Calculated properties

Compound	Space group	Method	Remark	Result
Li2TaNbSe6	R3	SevenNet-0 (machine-learned potential)	-	single-crystal elastic constant C44 0.71 GPa; VRH Poisson's ratio 0.411
B2NP	P-6m2	GFN1-xTB (tight binding)	doubtful: it relaxed to a cell whose proportions differ from the given one's by over 8%	single-crystal elastic constant C44 4.16 GPa